rev-vdW-DF2//r²SCAN+rVV10 run on Ir(100) surface carrying 3.4 adsorbed fluorine atoms per nm², with no termination before adsorption, removal of one surface atom as Ir(g), 1.18 nm² cell (remark: not checked against measurements; an upper bound) finished: ΔE_rem (minimum over sites found, any ligands supplied by the surface) = 8.19 eV
r²SCAN run on BaF2 in Fm-3m, fluorite-type structure, in shear on (001) along [100], other stresses relaxed (remark: past the first instability in r2SCAN) finished: frequency of the softest non-translational phonon mode in a small supercell under 31.5% shear strain (negative values denote imaginary modes) = -0.95 THz, frequency of the softest non-translational phonon mode in a small supercell under 35% shear strain (negative values denote imaginary modes) = -1.53 THz
RPBE run on diffusion of the pair of substitutional Mn and a vacancy on Al sites in bulk CsCl-type RhAl (remark: not checked against measurements) finished: migration energy = 2.48 eV
r²SCAN+rVV10 run on a bilayer of MoSSe (S-Mo-Se from the bottom) on MoSSe (Se-Mo-S from the bottom) sliding from AbA BcB to AbA CaC stacking, under a vertical pressure of 4 GPa, sites lettered from the bottom, anions in capitals (remark: not checked against measurements) finished: ideal interlayer shear strength = 1127 MPa, single-layer 2D elastic constant C11 = 132.2 N/m, single-layer 2D elastic constant C12 = 31.5 N/m
r²SCAN run on amorphous In-Ga mixed oxide with a molar In-to-Ga ratio of 1:5, O atom (bonded to 3 Ga; 2.88 Å from the defect) at an O vacancy holding two H (charge +2; as one H on metal and a hydroxyl; the missing O was bonded to 3 Ga; nearest metals Ga at 1.8 Å, Ga at 2.1 Å, Ga at 2.1 Å, Ga at 3.1 Å and Ga at 3.6 Å) (remark: not checked against measurements; a learned potential made the glass; without the cell's charged background, about 0.2 eV higher per unit of positive charge; with the core hole its sign may differ) finished: initial-state chemical shift of the O 1s binding energy from its mean in the defect-free film = 0.55 eV, initial-state oxygen 1s core-electron binding energy minus that of the same atom without the defect = 0.02 eV
r²SCAN+rVV10 run on Pt(MeCp)Me3 adsorbed on hydroxylated β-Ga2O3(010), with 5.8 terminal OH and 5.8 bridging OH per nm², coverage 0.73 per nm², intact finished: net charge of the adsorbed species by Bader partitioning = 0.03 e, vacuum level shift upon adsorption = -0.06 eV
HSE06 run on O vacancy holding one H in amorphous In-Y oxide (In:Y = 5:1), Fermi level at the conduction band minimum, against ½O2 and ½H2 (remark: a learned potential made the glass; not checked against measurements; some of its traps are shallow in r2SCAN, and may ionise in a larger cell) finished: σ(E_f) over sites, q = -1 = 0.37 eV
CCSD(T)//ωB97X-D3(BJ) run on appearance of F⁺ from gaseous Nb(SiH3)F4 under electron impact (co-products: Nb(SiH3)F3 + 2 e⁻) (remark: not checked against measurements) finished: thermochemical threshold at 0 K = 22.60 eV
GGA-PBEsol run on perovskite BaZrO3 supercell of 8 formula units with 1 Zr replaced by Y and 1 H added interstitially, lowest arrangement found, stress-free, space group P1, pseudocubic axes a ≤ b ≤ c (remark: the same calculation in PBEsol on the r2SCAN+rVV10 structure missed its lab check) finished: high-frequency dielectric constant along a = 4.83, relative permittivity at optical frequencies for E ∥ b = 4.76, high-frequency relative permittivity parallel to the c axis = 4.86
r²SCAN+rVV10 run on Si0.5Ge0.5(100)-(2×1) with its dimer atoms each bearing one F, etch step F2(g) → F (on a further Ge) + F (on a further Si), with the surface's Ge-Si parted (the first reaction of F2 near the Si-Ge back bond of (*Ge)SiF3; once the site has reacted with 2 F2), near the site: one Ge atom starts bonded to Si at 2.36, Ge at 2.43, Ge at 2.44, Ge at 2.45 Å, 1.22 nm² cell (remark: this method missed its lab check on barriers; another bond may react more easily; one random arrangement of the alloy; the saddle may be that of another motion) finished: ΔE‡ relative to the adsorbed state = 0.06 eV, relative energy of the transition state, with the separated reactants as zero = -0.10 eV, activation barrier in the reverse direction = 7.57 eV, overall energy barrier (largest energy rise from any state to any later state) = 0.06 eV
harmonic transition-state theory on rev-vdW-DF2 run on reaction Sc(N(CH3)2)3* → Sc(N(CH3)2)2* + N(CH3)2* on Al/Sc-terminated Al3Sc(111) precovered with 3.4 N(CH3)2 per nm², 2.03 nm² cell (remark: this method missed its lab check on clean surfaces' barriers; the layer rearranges into a higher form than its reference, and a lower one may exist; an adsorbed state may be short-lived; may be too fast, as any rise to the separated fragments isn't counted) finished: decadic logarithm of the forward rate coefficient in s⁻¹ at 200 °C = 1.8, decadic logarithm of the forward rate coefficient in s⁻¹ at 300 °C = 3.7, decadic logarithm of the forward rate coefficient in s⁻¹ at 400 °C = 5.1
LAK on r²SCAN geometries run on non-crystalline In–Ga–Zn oxide with [In]:[Ga]:[Zn] = 1:4:1, Ga atom (with a share of the trapped electrons; neighbours O at 1.96, 1.96 and 1.96 Å; nearest metal In at 2.67 Å; 1.53 Å from the defect) at an O vacancy with one H 2.0 Å away (charge -1; as H on metal; the missing O was bonded to 1 In and 2 Ga; the metals nearest to the vacant site are Ga at 1.5 Å, In at 1.6 Å, Ga at 2.3 Å, Ga at 3.3 Å and Zn at 3.6 Å) (remark: such values missed their lab check; a learned potential made the glass; metals trap two of the electrons, and in HSE06 such forms are almost never as stable as charge +1) finished: ⁷¹Ga NMR quadrupolar coupling parameter C_Q = -18.6 MHz, quadrupole asymmetry parameter η = 0.28
DD-r²SCAN run on ZnTe, substitutional chlorine impurity at the tellurium site adjacent to interstitial hydrogen, in its lowest form at each charge (remark: the pair may not be bound; not checked against measurements) finished: ΔV_rel (q = +2, EF = EV) = 27.1 Å^3, relaxation volume for q = +2, EF at the CBM = 60.9 Å^3, (dE_f/dε_∥)_min over orientations, (001) biaxial strain, tension positive, q = +2, EF = E_VBM = -80 meV/%, max. slope of formation energy vs. (001) biaxial tensile strain across orientational variants of the defect, q = +2, EF = VBM = -76 meV/%, dE_f/dε for uniaxial stress ∥ [110] (ε > 0 in tension, q = +2, EF = E_VBM, min. over orientations) = -47 meV/%, formation energy change per unit tensile strain under [110] uniaxial stress, highest value over orientations, q = +2, EF at the valence band maximum = -32 meV/%
LAK on r²SCAN geometries run on silicon-doped InSb (F-43m) with a dopant concentration of 4.5×10²⁰ atoms/cm³ (3.12% of the indium replaced), periodic array of neutral dopants, at the undoped r2SCAN+rVV10 lattice, no spin-orbit coupling (remark: not checked against measurements) finished: doping-induced valence band edge shift (aligned at the host cores) = -0.046 eV, valence-band-edge spectral weight after doping = 98 %, Si-projected weight of the valence-band edge = 0.2 %, ΔEC on doping (host-core aligned) = -0.170 eV, Bloch character retained by the conduction band edge = 87 %, silicon character of the conduction band edge = 3.6 %
ωB97M-V/SMD//B3LYP-D4 run on the third transition state in the aqueous cleavage of the Si-Si bond of Si(OH)3-Si(SiH3)3 (a cluster model of silicon) by HF, 3 further explicit waters, etchant at 1 mol/L, associative path; at this point: H transfer finished: charge of the central Si in Knizia's intrinsic atomic orbital scheme = 2.01 e, IAO charge q(Si) of the leaving atom = -0.41 e
r²SCAN run on NbSi2 in P6222, B migration by the interstitial mechanism, at the highest saddle for diffusion in three dimensions, B next to 1 Si and 1 Nb (remark: rough, from a coarse k-mesh) finished: relaxation volume = 10.2 Å^3
r²SCAN+rVV10 run on α-cristobalite SiO2(101) surface with 4.9 single silanol groups per nm², band of the O-H stretch of OH bonded to Hf and Zr (one mode per cell) at the reacting site after the step Hf-O-H* + Zr(NMe2)4 → Hf-O-Zr(NMe2)3* + HNMe2 (earlier: HfCl4 binds at O-H and loses Cl as HCl, then H2O replaces the grafted group's Cl with OH, releasing HCl (three times)), 1.6 nm² cell (remark: such values missed their lab check in r2SCAN+rVV10; the product may have lower forms) finished: wave number (harmonic) = 3835 cm⁻¹, anharmonic frequency (Morse estimate) = 3647 cm⁻¹, harmonic frequency of the deuterated isotopologue (D replacing H) = 2793 cm⁻¹
GGA-PBEsol run on Pd2Al3 in P-3m1, C at a vacancy of Pd near Pd on Al's site, replacing one 2d Al atom (remark: not checked against measurements; a lower pair with a displaced host atom isn't counted) finished: relative formation energy of C (most stable site = 0) under extreme Pd-rich conditions, at which a native defect forms at no energy cost = 1.06 eV, relative formation energy of C (most stable site = 0) under extreme Al-rich conditions, at which a native defect forms at no energy cost = 2.56 eV, relative formation energy of C (most stable site = 0) at chemical potentials midway between the two limits = 1.81 eV
LAK on r²SCAN geometries run on a-InGaZnO4 cooled at a rate of 270 × 10¹² K/s, O atom (bonded to 3 In and 1 Zn; 2.54 Å from the defect) at an O vacancy holding one H (charge -1; as H on metal; the missing O was bonded to 1 In, 1 Ga and 2 Zn; nearest metals Ga at 1.7 Å, Zn at 1.9 Å, In at 2.1 Å, Zn at 2.2 Å and Zn at 3.4 Å) (remark: such values missed their lab check; a learned potential made the glass; metals trap two of the electrons, and in HSE06 such forms are almost never as stable as charge +1) finished: oxygen-17 quadrupolar coupling C_Q = -2.25 MHz
r²SCAN-D4/SMD//B3LYP-D4 run on reaction of the OH⁻ anion with GeH2F–SiH3 (model compound for SiGe) that cleaves the Ge–Si linkage in water, 3 further explicit waters, etchant at 1 mol/L, associative path (remark: this method missed its lab check; ωB97M-V's barriers for Ge and SiGe are far above those from measured etch rates) finished: free energy of activation ΔG_act (25 °C, max. rise from reactants or any prior minimum) = 93.7 kJ mol⁻¹, log10 of the Eyring rate constant per bond (s⁻¹) at 25 °C and 1 M etchant = -3.6
r²SCAN run on AlN, substitutional beryllium impurity at the aluminum site adjacent to a substitutional scandium impurity at the aluminum site, charge -1 (remark: such values missed their lab check) finished: ΔEB(N 1s) w.r.t. perfect bulk (initial-state approx., 1 atom, 1.2 Å from defect center) = -1.18 eV, ΔEB(N 1s) w.r.t. perfect bulk (initial-state approx., 1 atom, 1.9 Å from defect center) = -0.58 eV, initial-state N 1s core-level binding-energy shift relative to the perfect crystal, averaged over 2 atoms 2.7 Å from the defect center = -0.77 eV, initial-state N 1s core-level binding-energy shift relative to the perfect crystal, averaged over 2 atoms 2.9 Å from the defect center = -0.91 eV, ΔEB(N 1s) w.r.t. perfect bulk (initial-state approx., 1 atom, 3.4 Å from defect center) = -0.53 eV
r²SCAN run on InP, substitutional cadmium impurity at the indium site adjacent to interstitial hydrogen, charge 0, C3v symmetry, further mode above the host's phonon bands: the 2nd highest of 2, largest on a P with 1 Cd and 3 In as neighbours finished: wave number within the harmonic approximation = 352 cm⁻¹
G0W0@ωB97X-D3(BJ)//ωB97X-D3(BJ) run on gaseous LaCp2(SiH3), name: bis(cyclopentadienyl)(silyl)lanthanum (remark: not checked against measurements) finished: ionization energy of occupied level 1, counted from the highest, degenerate levels grouped = 7.4 eV, ionization energy of occupied level 2, counted from the highest, degenerate levels grouped = 8.6 eV, ionization energy of occupied level 3, counted from the highest, degenerate levels grouped = 9.0 eV, ionization energy of occupied level 4, counted from the highest, degenerate levels grouped = 10.8 eV, ionization energy of occupied level 5, counted from the highest, degenerate levels grouped = 12.3 eV, ionization energy of occupied level 6, counted from the highest, degenerate levels grouped = 13.1 eV
r²SCAN+rVV10 run on clean (0001) surface of ruthenium, loss peak (mostly the C-H stretch of CH3 bonded to N; the 2nd highest in wavenumber of 3 such) in the infrared difference spectrum (after less before, reacting groups only, field normal to the surface, 20 cm-1 line width) of the step NMe2* → MeN=CH2* + H* (earlier: NMe2 is adsorbed alone), 1.0 nm² cell (remark: not checked against measurements; the product may have lower forms) finished: decrease in IR intensity per cell (single-line equivalent, matched by peak height) = 7.6 km/mol
HSE06 run on o-HfO2 in Pca2_1, substitutional scandium impurity at the hafnium site adjacent to interstitial hydrogen, charge -1, spin 1/2, about C1 symmetry, nucleus: O with 4 Hf at 2.11 to 2.27 Å, 2.7 Å from the atom with the most spin (remark: this charge is never the stable one; the electron may be partly the host's own) finished: ¹⁷O HFC principal value Aii (lowest in magnitude) = -14.5 MHz, ¹⁷O principal hyperfine coupling constant (middle by magnitude) = -14.8 MHz, ¹⁷O principal hyperfine coupling constant (largest in magnitude) = -39.0 MHz, core-polarization contribution to the ¹⁷O isotropic hyperfine coupling constant = 5.84 MHz
HSE06 run on interstitial O near the interface of HfO2/SiO2 on Si(110), 1.1 Å into the amorphous HfO2 from interface 3, the second interface of SiO2 with HfO2, bonded to 3 Hf + 1 O at charge 0, bonded to 2 Hf at charge -2 (remark: one site in one model) finished: M_tot (spin) for charge state -1 = 1 Bohr magnetons, d_min of the O atom (bond to Hf, q = -1) = 2.142 Å, IAO-based partial atomic charge on O at total charge -1 = -0.62 e, Hirshfeld spin on the main spin-bearing atom, O, q = -1 = 0.52 Bohr magnetons
transition-state theory with Eckart tunneling on ωB97M-V//ωB97X-D3(BJ) run on addition reaction Ta((CH3)3CN)(N(CH3)2)3(g) + Si2H6(g) → Ta(SiH3NC(CH3)3)(N(CH3)2)3(SiH3)(g) (remark: not checked against measurements; a lower saddle may exist; may be far slower at low pressure) finished: log10 of the ratio of reaction rate to collision rate at 100 °C in the high-pressure limit = -24.1, log10 of the ratio of reaction rate to collision rate at 200 °C in the high-pressure limit = -20.4, log10 of the ratio of reaction rate to collision rate at 300 °C in the high-pressure limit = -17.9, log10 of the ratio of reaction rate to collision rate at 400 °C in the high-pressure limit = -16.2
r²SCAN run on non-crystalline In–Ga–Zn oxide with [In]:[Ga]:[Zn] = 4:1:1, O atom (bonded to 3 In at 2.05 to 2.22 Å), defect-free, quenched sample 7 (remark: such values missed their lab check; a learned potential made the glass) finished: oxygen-17 quadrupolar coupling C_Q = 5.68 MHz, quadrupole asymmetry parameter η = 0.60
ωB97X-D3(BJ) run on gaseous Hf(CH3)3Cl finished: electric dipole moment = 1.67 D
HISS run on F-decorated O vacancy near the interface of Al2O3 with 4H-SiC(0001), 0.8 Å into the amorphous Al2O3 from interface 1, the Si face, (0001), of 4H-SiC against Al2O3 (remark: one site in one model; not checked against measurements) finished: detachment energy of fluorine as a free atom, with the charge state staying at +1 = 6.86 eV
r²SCAN run on InGaZnO4 (R3m) with Sc on 6.25% of the Ga sites (7.7×10²⁰ cm⁻³), crystal with Ga and Zn in separate layers, periodic array of neutral dopants, at the undoped r2SCAN lattice, no spin-orbit coupling (remark: not checked against measurements) finished: ratio of free-carrier concentration in the host bands to dopant concentration = 0.00
LAK on r²SCAN geometries run on AlP (F-43m) with Te on 6.25% of the P sites (1.5×10²¹ cm⁻³), periodic array of neutral dopants, at the undoped r2SCAN lattice, no spin-orbit coupling (remark: not checked against measurements) finished: root-mean-square matrix element for electron scattering by dopants, multiplied by the cell volume, at wavevector transfer 1.15 Å⁻¹ and 0.00 eV from the band edge = 92 eV Å³